Computed values

At the PET-MAD-S 1.6 (machine-learned potential) level, the (11-20) surface of hexagonal tungsten mononitride in P-6m2 (d_slab = 4.3 Å) shows a surface energy σ of 2.25 J m-2.
According to GGA-PBEsol, the (001) surface of VPtNi in C2/c (4.3 Å film) has a surface energy σ of 2.23 J m-2.
According to GGA-PBEsol, the (100) surface of Mg3Zn2O5 in C2/m (d_slab = 12.9 Å) has a surface energy σ of 2.66 J m-2.
According to GGA-PBEsol, the (10-10) surface of Sc2InN3 in P-3m1 (d_slab = 8.4 Å) has a surface energy σ of 2.92 J m-2.
According to PET-OMat-S (machine-learned potential), the (010) surface of WMo2C3 in Cm (d_slab = 5.8 Å) has a surface energy σ of 3.46 J m-2.
At the PET-OMAD-S (machine-learned potential) level, the (100) surface of W3Mo2 in C2/m (d_slab = 19.2 Å) shows a surface energy σ of 3.61 J m-2.
At the SevenNet-l3i5 (machine-learned potential) level, the (010) surface of HfZrO4 in Pc (5.2 Å film) (remark: doubtful: the cells may differ in a second way, such as a distortion that only some of them made, so their differences needn't come from the stated change) shows a surface energy σ of 0.92 J m-2.
According to r²SCAN, the (100) surface of α-CdSO4 in Pmn21 (6.5 Å film) has a surface energy σ of 0.47 J m-2.
According to GGA-PBEsol, the (11-20) surface of AgAl in R-3m (10.4 Å film) (remark: doubtful: it includes the strain energy of another functional's geometry) has a surface energy σ of 1.04 J m-2.
According to PET-OMat-S (machine-learned potential), the (001) surface of tungsten digermanide in I4/mmm (d_slab = 12.4 Å) has a surface energy σ of 1.30 J m-2.
According to PET-OMat-S (machine-learned potential), the (11-20) surface of BeSiP2 in R3m (d_slab = 7.2 Å) has a surface energy σ of 0.93 J m-2.
At the SevenNet-l3i5 (machine-learned potential) level, the (010) surface of ZrPtSi in Pnma (d_slab = 5.9 Å) shows a surface energy σ of 1.78 J m-2.